TlAgAl$_2$F$_8$ (I4/mmm) | PBEsol (remark: doubtful: the cell and its end members may not have kept one structure) | TlAlF$_4$–AgAlF$_4$ mixing energy (P4/mmm endmembers as reference): -1.215 meV atom⁻¹